Computed values

crystal & space group & theory & c$_{13}$ [GPa] & c$_{33}$ [GPa] & c$_{44}$ [GPa] & isotropically averaged Drude plasma energy [eV] & ħω_p,ab [eV] & product of resistivity and electron mean free path, averaged over directions [10⁻¹⁶ Ω m²] \\
\hline
HfNbInAl & P4mm & GGA-PBEsol & 86.12 & 197.8 & 89.33 & 4.144 & 4.340 & 15.98 \\